* Sc$_3$Cu$_4$Ge$_4$ (scandium copper germanide) in Immm: r²SCAN shear modulus μ 72 GPa, modulus of elasticity 180 GPa
* Ba2GdCu3O6 in P4/mmm: r2SCAN+U shear modulus μ 46 GPa, modulus of elasticity 122 GPa
* BaCo$_2$Ge$_2$ (barium cobalt germanide) in I4/mmm: r²SCAN shear modulus μ 36 GPa, modulus of elasticity 90 GPa
* Ca4Al2Si2O11 in R-3c: r2SCAN+rVV10 shear modulus μ 93 GPa, modulus of elasticity 234 GPa